Simulation summary

crystal  symmetry  method  result
beta-NaFeO2-type magnesium tin nitride  -  r²SCAN  root mean square displacement (RMSD) of Mg along the crystallographic a axis at 298 K 0.073 Å; square root of the b-axis mean-square displacement of Mg at 298 K 0.072 Å; rms displacement of Mg along c at 298 K 0.077 Å; root mean square displacement (RMSD) of Sn along the crystallographic a axis at 298 K 0.061 Å; square root of the b-axis mean-square displacement of Sn at 298 K 0.063 Å; rms displacement of Sn along c at 298 K 0.065 Å
SnHgCu2Se3S  Cm  r²SCAN  root mean square displacement (RMSD) of Cu along the crystallographic a axis at 298 K 0.145 Å; square root of the b-axis mean-square displacement of Cu at 298 K 0.135 Å; rms displacement of Cu along c at 298 K 0.148 Å; root mean square displacement (RMSD) of Hg along the crystallographic a axis at 298 K 0.164 Å; square root of the b-axis mean-square displacement of Hg at 298 K 0.151 Å; rms displacement of Hg along c at 298 K 0.154 Å
CuMg2InS4  I-42m  r²SCAN  rms displacement of S along c at 298 K 0.102 Å; 298 K rms displacement ⟨u_⊥c²⟩^(1/2) of sulfur atoms 0.103 Å
Na2B2S5  Pnma  r²SCAN  root mean square displacement (RMSD) of Na along the crystallographic a axis at 298 K 0.206 Å; square root of the b-axis mean-square displacement of Na at 298 K 0.181 Å; rms displacement of Na along c at 298 K 0.247 Å; root mean square displacement (RMSD) of B along the crystallographic a axis at 298 K 0.144 Å; square root of the b-axis mean-square displacement of B at 298 K 0.164 Å; rms displacement of B along c at 298 K 0.148 Å
GaCoLa2O6  R-3  r2SCAN+U  rms displacement of La along c at 298 K 0.070 Å; 298 K rms displacement ⟨u_⊥c²⟩^(1/2) of lanthanum atoms 0.070 Å; rms displacement of Co along c at 298 K 0.052 Å; 298 K rms displacement ⟨u_⊥c²⟩^(1/2) of cobalt atoms 0.053 Å; rms displacement of Ga along c at 298 K 0.059 Å; 298 K rms displacement ⟨u_⊥c²⟩^(1/2) of gallium atoms 0.060 Å
TaFeMg2O6  R3  r2SCAN+U  rms displacement of O along c at 298 K 0.074 Å; 298 K rms displacement ⟨u_⊥c²⟩^(1/2) of oxygen atoms 0.069 Å
SrBr2  P4/n  r2SCAN+rVV10  rms displacement of Sr along c at 298 K 0.128 Å; 298 K rms displacement ⟨u_⊥c²⟩^(1/2) of strontium atoms 0.128 Å; rms displacement of Br along c at 298 K 0.139 Å; 298 K rms displacement ⟨u_⊥c²⟩^(1/2) of bromine atoms 0.133 Å
InScS3  Cmc21  r2SCAN+rVV10  root mean square displacement (RMSD) of Sc along the crystallographic a axis at 298 K 0.097 Å; square root of the b-axis mean-square displacement of Sc at 298 K 0.111 Å; rms displacement of Sc along c at 298 K 0.098 Å; root mean square displacement (RMSD) of In along the crystallographic a axis at 298 K 0.100 Å; square root of the b-axis mean-square displacement of In at 298 K 0.150 Å; rms displacement of In along c at 298 K 0.097 Å
thortveitite-type indium disilicate  -  r²SCAN  root mean square displacement (RMSD) of In along the crystallographic a axis at 298 K 0.064 Å; square root of the b-axis mean-square displacement of In at 298 K 0.062 Å; rms displacement of In along c at 298 K 0.072 Å; root mean square displacement (RMSD) of Si along the crystallographic a axis at 298 K 0.060 Å; square root of the b-axis mean-square displacement of Si at 298 K 0.066 Å; rms displacement of Si along c at 298 K 0.058 Å
orthorhombic magnesium metasilicate perovskite  -  r²SCAN  root mean square displacement (RMSD) of O along the crystallographic a axis at 298 K 0.059 Å; square root of the b-axis mean-square displacement of O at 298 K 0.060 Å; rms displacement of O along c at 298 K 0.059 Å
Bi2K8Se  Immm  r2SCAN+rVV10  root mean square displacement (RMSD) of Se along the crystallographic a axis at 298 K 0.257 Å; square root of the b-axis mean-square displacement of Se at 298 K 0.154 Å; rms displacement of Se along c at 298 K 0.161 Å
Ba3Zr2S7  P42/mnm  r2SCAN+rVV10  rms displacement of Ba along c at 298 K 0.106 Å; 298 K rms displacement ⟨u_⊥c²⟩^(1/2) of barium atoms 0.140 Å; rms displacement of Zr along c at 298 K 0.103 Å; 298 K rms displacement ⟨u_⊥c²⟩^(1/2) of zirconium atoms 0.085 Å; rms displacement of S along c at 298 K 0.133 Å; 298 K rms displacement ⟨u_⊥c²⟩^(1/2) of sulfur atoms 0.135 Å